First-principles data

With HSE06, we obtain for an Y_Pb center in tetragonal perovskite lead(II) titanate (remark: the host's gap is unsure; this method missed its lab check) a donor ionization energy (+/0) of 0.27 eV.

With r2SCAN+rVV10, we obtain for one He atom in a-As₂Se₃ (single-cell bottleneck, center-to-nearest-atom distance 2.47 Å in the pristine glass, closest approach 2.77 Å between He and As, evaluated at the transition state) (remark: a learned potential made the glass) a He Bader charge of -0.04 e, a max. glass-atom displacement of 0.36 Å and a deformation energy of the glass of 0.10 eV.

Calculations on an O atom (bonded to 3 Ga at 1.84 to 2.17 Å) in amorphous Ga₂O₃ (pristine, quenched model 8) with r2SCAN with semicore states (remark: such values missed their lab check; a learned potential made the glass) yield a ¹⁷O C_Q of 5.21 MHz.

With harmonic transition-state theory on optB88-vdW//rev-vdW-DF2, we obtain for acac ligand loss from Al(acac)* to give Al* + acac* on Rh(100) (acac: acetylacetonate) (remark: the same calculation in rev-vdW-DF2 missed its lab check on barriers; DFT didn't follow the whole path) a log10 k_fwd (s⁻¹) at 200 °C of 2.7, a log10 k_fwd (s⁻¹) at 300 °C of 4.5, a log10 k_fwd (s⁻¹) at 400 °C of 5.9 and a lg(k_rev/s⁻¹) at 300 °C, site-normalised, unit coverages of 9.5.